Calculated properties

AsCeNaO5 (C2/c, no. 15)
functional: r2SCAN meta-GGA
distance to the next conduction band: 0.00 eV
hole mass: 2.1 m_e
hole density of states mass: 7.7 m_e
effective density of valence states at 300 K: 5.4e+20 per cm³
distance to the next valence band: 0.42 eV